Crystal  Space group  Case  Theory  Change in volume [%]
Hf₃TiSe₅Te₃  P3m1, no. 156  at a pressure of 4 GPa  r2SCAN+rVV10  -8.994
B₃N₂P  I4̄m2, no. 119  at a pressure of 10 GPa  r2SCAN  -3.349